Calculated properties

Q: What does DD-PBE0 on HSE06 geometries give for O on N's site next to P on Si's site in beta-Si3N4 (P63/m) (charge +1, spin 1/2, on the N site with 3 Si at a mean 1.73 Å, about Cs symmetry, nucleus: N with 1 P at 1.65 Å and 2 Si at 1.78 Å, 1.65 Å from the atom with the most spin) (remark: this charge is never the stable one)?
A: The a_iso(¹⁴N) is 7.50 MHz, the ¹⁴N dipolar HFCC A_dip (A∥ = A_iso + 2A_dip) is 7.78 MHz, the CQ(¹⁴N) is -2.37 MHz and the net spin within the atom's Voronoi cell is 0.132 electrons.